Calculations on wurtzite zinc telluride (-1% uniaxial strain along [0001]) with DFT (r2SCAN) yield a strain energy per atom of 0.945 meV per atom and an applied uniaxial stress (σ > 0 for tension) of -0.993 GPa.

Calculations on CoPtPdNi in Pm, No. 6 (+1% biaxial strain in the (001) plane) with PET-OMat-S (machine-learned potential) yield a strain energy per atom of 1.853 meV per atom and an average in-plane stress (tensile positive) of 2.172 GPa.

Calculations on α-Si3N4 in P31c (-3% biaxial strain in the (0001) plane) with GFN1-xTB (tight binding) yield a strain energy per atom of 22.79 meV per atom and an average in-plane stress (tensile positive) of -10.75 GPa.

Calculations on In5P4Sb in R3m, No. 160 (+2% biaxial strain in the (11-20) plane, other dimensions held) with DFT (PBEsol) yield a strain energy per atom of 8.706 meV per atom and an average in-plane stress (tensile positive) of 2.537 GPa.

Calculations on hcp silver in P63/mmc, No. 194 (+1% uniaxial strain along [0001], other dimensions held) with EAM (force field) yield a strain energy per atom of 0.943 meV per atom and an applied uniaxial stress (σ > 0 for tension) of 1.734 GPa.

With rigid-ion Morse (force field), we obtain for ZnCr2O4 in I41/amd (+2.25% biaxial strain in the (001) plane, other dimensions held) (remark: doubtful) a strain energy per atom of 13.42 meV per atom and an average in-plane stress (tensile positive) of 8.682 GPa.

With DFT (PBEsol), we obtain for a sheet of CdI2 (+4% biaxial strain in its plane) a strain energy per atom of 16.58 meV per atom and a mean normal membrane stress (tension positive) of 1.226 N/m.

With DFT (PBE), we obtain for Cu6SnGe in Pmm2, No. 25 (+1% uniaxial strain along [001]) (remark: doubtful) a strain energy per atom of 0.355 meV per atom.

With DFT (PBE), we obtain for pyrochlore bismuth stannate in Fd-3m, No. 227 (+1% uniaxial strain along [001]) a strain energy per atom of 0.818 meV per atom and an applied uniaxial stress (σ > 0 for tension) of 1.938 GPa.

Calculations on Ti8CN7 in Cmmm, No. 65 (+1% biaxial strain in the (001) plane) with PET-OMat-S (machine-learned potential) yield a strain energy per atom of 3.430 meV per atom and an average in-plane stress (tensile positive) of 5.522 GPa.

Calculations on WMoS2Se2 in Pm, No. 6 (-1.5% biaxial strain in the (001) plane) with SevenNet-l3i5+D3(BJ) (machine-learned potential) yield a strain energy per atom of 6.161 meV per atom and an average in-plane stress (tensile positive) of -3.698 GPa.

With PET-OMAD-S (machine-learned potential), we obtain for ZrCuSiAs in P4/nmm (-2% biaxial strain in the (001) plane) a strain energy per atom of 9.494 meV per atom and an average in-plane stress (tensile positive) of -5.090 GPa.

With DFT (PBEsol), we obtain for AgAlPt3O8 in R3m, No. 160 (-1% biaxial strain in the (0001) plane) a strain energy per atom of 2.364 meV per atom and an average in-plane stress (tensile positive) of -3.007 GPa.

Calculations on Ba2RuTaO6 in Fm-3m, No. 225 (+2% uniaxial strain along [001]) with PET-OMat-S (machine-learned potential) yield a strain energy per atom of 3.281 meV per atom and an applied uniaxial stress (σ > 0 for tension) of 3.762 GPa.

Calculations on Ga2Al2GeO8 in C2/m, No. 12 (+2% uniaxial strain along [001]) with MACE-MPA-0+D3(BJ) (machine-learned potential) yield a strain energy per atom of 3.347 meV per atom and an applied uniaxial stress (σ > 0 for tension) of 5.215 GPa.

With PET-OMat-S (machine-learned potential), we obtain for CoNi3Ge2Si2 in Pm (+0.8% biaxial strain in the (010) plane) a strain energy per atom of 0.515 meV per atom and an average in-plane stress (tensile positive) of 0.842 GPa.